Simulation summary

YCuOSe (P4/nmm) was studied in GGA-PBEsol, where its long-wavelength refractive index (mean over directions) equals 2.891.
Within r²SCAN, LaAg5 (F-43m) is found to have a volume of 20.5 Å³/atom.
Within GW (G₀W₀@r2SCAN), monoclinic In$_{2}$C$_{3}$N$_{6}$ (C2/m, No. 12) (-3% [100] uniaxial strain) is found to have a computed band gap of 3.18 eV.
tetragonal Ba$_{2}$AuO$_{4}$ (I4/mmm, No. 139) was studied in GGA-PBEsol, where its formation energy equals -1.73 eV/atom.
monoclinic Fr$_{2}$Tl$_{2}$I$_{3}$Br (Pm, No. 6) was studied in HSE, where its volume equals 51.3 Å³/atom.
Within r²SCAN, monoclinic ZrMo$_{2}$O$_{8}$ (C2/c, No. 15) (uniaxial strain ∥ [010]: -2.4%, transverse dimensions constant) is found to have a mean distance to the nearest neighbour of 1.823 Å, a shortest distance from Mo to its first shell of neighbours of 1.683 Å and a longest distance from Mo to its first shell of neighbours of 2.058 Å.
Within GGA-PBEsol, tetragonal CaAuCuSi$_{2}$ (I$\bar{4}$m2, No. 119) (keeping the CaNiCuSi$_{2}$ lattice) is found to have a resistivity from phonons at 300 K (in the basal plane) of 9.443 μΩ cm, a resistivity from phonons at 300 K (along c) of 6.421 μΩ cm, an electron-phonon coupling constant λ of 0.239 and an electrons' mean free path at 300 K of 16.66 nm.
tetragonal Ge$_{2}$C (I$\bar{4}$m2, No. 119) was studied in HSE (remark: doubtful), where its computed smallest direct gap equals 0.439 eV.
tetragonal ScZrRuCo (P4mm, No. 99) was studied in optPBE-vdW, where its volume equals 16.5 Å³/atom.
MgSc2Ni (P4/mmm) was studied in HSE03+SOC, where its volume equals 19.8 Å³/atom.
Within r2SCAN+D3(BJ)-ATM, trigonal K$_{3}$LuTa$_{2}$O$_{8}$ (P$\bar{3}$m1, No. 164) (remark: doubtful) is found to have a hole mass (harmonic mean over directions) of 4.237 m_e.
Within rSCAN, Mg3Al2Se6 (R3) is found to have an electron effective mass of 0.25 m_e.